{"compound": "CoNa₂GeO₄", "space_group": "Pmn2₁, #31", "method": "Boltzmann equation in r²SCAN+U", "remark": "without scattering by spins", "κ_L,max/κ_L,min at 300 K from the r²SCAN+U phonon BTE": 2.23, "lattice thermal conductivity along the least conductive direction at 300 K (BTE, r2SCAN+U) [W/m-K]": 6.08, "κ_l,avg at T = 300 K from r²SCAN+U [W/m-K]": 9.70}
{"compound": "ordered Cd₀.₇₅Zn₀.₂₅Te", "space_group": "P4̄3m, #215", "system": "gap: own, wavelength: 589, thickness: 500", "method": "r²SCAN with independent particles and HSEsol's gap, at long wavelengths", "long-wavelength refractive index (IPA)": 2.72, "long-wavelength birefringence in the independent-particle approximation": 0.000}
{"compound": "α-magnesium nitride", "method": "HSE06+D3", "volume [Å³ per atom]": 11.7}
{"compound": "InGd₃O₆", "space_group": "Ia3̄, #206", "system": "gap: HSE06, wavelength: 589, thickness: 500", "method": "r²SCAN with independent particles and HSE06's gap, at 589 nm", "real part of the refractive index at 589 nm (provided the direct gap exceeds the photon energy)": 2.012, "birefringence Δn at 589 nm for a photon energy below the direct gap": 0.000}
{"compound": "Cu₂AgPSe₄", "space_group": "I4̄2m, #121", "method": "r²SCAN", "shear modulus G [GPa]": 20, "elastic modulus (E) [GPa]": 54}
{"compound": "MgSn2Sb2", "space_group": "Cmc21", "method": "r²SCAN+rVV10", "hyperbolic bandwidth [eV]": 0.00, "CIELAB chroma C*_ab": 2, "lightness index L*": 85, "a* value": -1, "colour coordinate b*": -2, "minimum ħω_p over polarizations [eV]": 1.79}
{"compound": "Mg₂BaO₃", "space_group": "Immm, #71", "method": "derived from AMSET without the carriers' screening of phonons (r²SCAN's bands fitted to HSE06's, with spin-orbit coupling), and from the phonons' Boltzmann equation (r²SCAN)", "ZT_max (n-type, T = 900 K, κ_ph scaled from 300 K)": 0.0706}
{"compound": "V₂Mg₂CuO₈", "space_group": "P2₁/c, #14", "method": "Boltzmann equation in r²SCAN+U", "remark": "without scattering by spins", "κ_L,max/κ_L,min at 300 K from the r²SCAN+U phonon BTE": 1.32, "lattice thermal conductivity along the least conductive direction at 300 K (BTE, r2SCAN+U) [W/m-K]": 5.45, "κ_l,avg at T = 300 K from r²SCAN+U [W/m-K]": 6.58}
{"compound": "Na2Pd6P", "space_group": "Fm-3m", "system": "(111) surface", "method": "r²SCAN", "work function φ [eV]": 4.24}
{"compound": "Ga2AlTe3", "space_group": "C2/m", "method": "DD-r²SCANH with spin-orbit coupling", "DD-r2SCANH minimum direct gap minus fundamental gap [eV]": 0.05}
{"compound": "Cd(H2PO2)2", "space_group": "C2/c", "system": "(100) surface", "method": "r²SCAN+rVV10", "surface energy [J m-2]": 0.12}
{"compound": "CoMn₃Si₄", "space_group": "R3, #146", "method": "OFR2", "formation enthalpy [eV/atom]": -0.45}
{"compound": "MoYO₃", "space_group": "Pnma, #62", "method": "r²SCANh", "formation enthalpy [eV/atom]": -2.86}
{"compound": "AlW₇", "space_group": "Im3̄m, #229", "method": "r²SCAN", "remark": "the magnetic order is undecided", "highest magnetic moment on any atom [μ_B]": 0.07, "saturation magnetisation μ_0M_s [T]": 0.03, "spin polarization ratio at the Fermi energy (absolute value) [%]": 12, "energy of the lowest non-ferromagnetic order relative to the ferromagnetic state [meV per magnetic atom]": 0.5}
{"compound": "Ag3MgF6", "space_group": "P21/c", "method": "r²SCAN", "compression modulus [GPa]": 73}
{"compound": "Zr2PtSi2", "space_group": "C2/m", "method": "r²SCAN", "hyperbolic bandwidth [eV]": 0.00, "CIELAB chroma C*_ab": 5, "lightness index L*": 76, "a* value": 0.00, "colour coordinate b*": 5, "minimum ħω_p over polarizations [eV]": 2.71}